Simulation summary

monoclinic Cs$_5$LaBi$_4$Te$_{10}$ in C2/m, monoclinic was studied in r2SCAN+rVV10, where its net spin moment equals 0.00 μB/atom.

Within r2SCAN+rVV10, trigonal KAc$_2$SbTe$_2$ in P$\bar{3}$m1, trigonal is found to have an incompressibility of 32 GPa.

A neutral O vacancy in BiNb2O6 in Pnma (O-rich) was studied in r2SCAN, where its formation energy equals 2.96 eV.

monoclinic MgAs$_2$O$_6$ in C2/c, monoclinic was studied in r2SCAN, where its self-trapping energy of the hole polaron equals 0.96 eV, its STH level depth equals 2.56 eV and its energy level above the VBM of a hole self-trapped on O equals 2.56 eV.